Calculated properties

SiTeS (P21/c); r2SCAN's bands fitted to HSE06's (with spin-orbit coupling); band gap of the bands used, in HSE06 with spin-orbit coupling: 2.76 eV
pyrite-type CdSe2 (#205), temperature: 600, bands: hse06, carriers: holes, doping: 19; r2SCAN's bands fitted to HSE06's (with spin-orbit coupling); band gap of the bands used, in HSE06 with spin-orbit coupling: 1.47 eV
InScTe3 (#160), temperature: 600, bands: hse06, carriers: electrons, doping: 19; r2SCAN's bands fitted to HSE06's (with spin-orbit coupling); band gap of the bands used, in HSE06 with spin-orbit coupling: 0.90 eV
B (Pnnm); r2SCAN's bands fitted to HSE06's (with spin-orbit coupling); band gap of the bands used, in HSE06 with spin-orbit coupling: 2.21 eV
ordered Hg0.5Zn0.5S (#160); r2SCAN's bands fitted to HSE06's (with spin-orbit coupling); band gap of the bands used, in HSE06 with spin-orbit coupling: 1.48 eV
CuSe3Br (#53); r2SCAN's bands fitted to HSE06's (with spin-orbit coupling); band gap of the bands used, in HSE06 with spin-orbit coupling: 1.79 eV
ZnCu2SiTe2S2 (#5); r2SCAN's bands fitted to HSE06's (with spin-orbit coupling); band gap of the bands used, in HSE06 with spin-orbit coupling: 1.69 eV
InAlSb2 (I-42d), temperature: 900, bands: hse06, carriers: holes, doping: 19; r2SCAN's bands fitted to HSE06's (with spin-orbit coupling); band gap of the bands used, in HSE06 with spin-orbit coupling: 1.15 eV
ordered Ge0.125Si0.875 (#215); r2SCAN's bands fitted to HSE06's (with spin-orbit coupling); band gap of the bands used, in HSE06 with spin-orbit coupling: 0.94 eV
HgTeSe2 (#12); r2SCAN's bands fitted to HSE06's (with spin-orbit coupling); band gap of the bands used, in HSE06 with spin-orbit coupling: 0.97 eV
CdSiP2 (I-42d), temperature: 300, bands: hse06, carriers: holes, doping: 19; r2SCAN's bands fitted to HSE06's (with spin-orbit coupling); band gap of the bands used, in HSE06 with spin-orbit coupling: 2.00 eV
Cd3Te2S (P3m1); r2SCAN's bands fitted to HSE06's (with spin-orbit coupling); band gap of the bands used, in HSE06 with spin-orbit coupling: 0.70 eV
Ag2CdSiSeS3 (Cm); r2SCAN's bands fitted to HSE06's (with spin-orbit coupling); band gap of the bands used, in HSE06 with spin-orbit coupling: 1.85 eV
Sr2SiS4 (#4), temperature: 600, bands: hse06, carriers: holes, doping: 19; r2SCAN's bands fitted to HSE06's (with spin-orbit coupling); band gap of the bands used, in HSE06 with spin-orbit coupling: 3.98 eV
In2Mg3Se6 (#166), temperature: 900, bands: hse06, carriers: electrons, doping: 19; r2SCAN's bands fitted to HSE06's (with spin-orbit coupling); band gap of the bands used, in HSE06 with spin-orbit coupling: 1.44 eV
BaZnO2 (P3121); r2SCAN's bands fitted to HSE06's (with spin-orbit coupling); band gap of the bands used, in HSE06 with spin-orbit coupling: 3.94 eV